InGa2Sb3 (P3m1), point defect Va_Sb^0 (next to 1 Ga and 3 In), 24-atom supercell, elemental reference states / PBE+D3(BJ) (remark: doubtful: it includes the strain energy of another functional's geometry) / formation enthalpy: 2.05 eV